Calculated properties

compound; space group; system; theory; ground-state partial charge on gallium from Bader analysis [e]; change in Ga Bader charge relative to the perfect crystal [e]
zinc-blende gallium monoarsenide; -; Mg–vacancy complex (Mg_Ga–V_As), charge +2, atom: Ga with 3 As at 2.39 to 2.40 Å, 3.0 Å from the defect; r²SCAN; 0.60; -0.07
β-Ga2O3; C2/m; C on O's site next to Hf on Ga's site, charge -1, on the Ga site with 6 O at 1.94 to 2.08 Å and the O site with 4 Ga at 1.87 to 2.08 Å, atom: Ga with 1 C at 1.92 Å and 5 O at 1.93 to 2.48 Å, 1.9 Å from the defect; r²SCAN; 1.76; -0.24